We ran r2SCAN on TiVPd4 (C2/m) and found that its density of states within about 0.4 eV of the Fermi energy is 0.805 states/eV per atom and its mixing enthalpy with respect to Immm VPd2 and Immm TiPd2 is 16.00 meV/atom.
When a neutral La vacancy in CaLa6Te8 (I4/mmm) (30-atom cell) is calculated with HSE06 (remark: doubtful), the density of states within about 0.4 eV of the Fermi energy is 0.253 states/eV per atom.
When Sc2WRh9 (P4/mmm) is calculated with HSE06, the density of states within about 0.4 eV of the Fermi energy is 0.563 states/eV per atom.
When a neutral N interstitial in Zr6CO (R32) (32-atom cell) is calculated with PBEsol, the density of states within about 0.4 eV of the Fermi energy is 0.814 states/eV per atom.
We ran r2SCAN+SOC on a neutral vacancy on the Ag sublattice (site 1 of 3) in Ba2Ag4BiAs3 (P-4m2) (periodic cell with 30 atoms) and found that its density of states within about 0.4 eV of the Fermi energy is 0.326 states/eV per atom.
When Ca4Ag3PdZn2 (C2) is calculated with PBEsol, the density of states within about 0.4 eV of the Fermi energy is 0.537 states/eV per atom and the mixing enthalpy with respect to Immm Ca2Pd2Zn and Immm Ca2Ag2Zn is 4.47 meV/atom.
When a neutral B vacancy (site 2 of 2) in La3B4 (Immm) (35-atom cell) is calculated with r2SCAN, the density of states within about 0.4 eV of the Fermi energy is 0.673 states/eV per atom.
When Pt5Au4 (I4/mmm) is calculated with r2SCAN, the density of states within about 0.4 eV of the Fermi energy is 0.920 states/eV per atom.
When Co replacing Sc in rock-salt ScSe (Fm-3m) (1/16 substitution) is calculated with AM05, the density of states within about 0.4 eV of the Fermi energy is 0.560 states/eV per atom.
When a neutral vacancy on the Ir sublattice (site 3 of 3) in Ir3Rh (C2/m) (periodic cell with 32 atoms) is calculated with OFR2, the density of states within about 0.4 eV of the Fermi energy is 1.094 states/eV per atom.
We ran r2SCAN on Cd replacing Mg in MgLa2N2 (I4/mmm) (1/5 substitution) and found that its density of states within about 0.4 eV of the Fermi energy is 0.315 states/eV per atom.
We ran r2SCAN+SOC on Cs substituting for Ba in BaAg2In2 (Cmme) (1 in 6) and found that its density of states within about 0.4 eV of the Fermi energy is 0.561 states/eV per atom.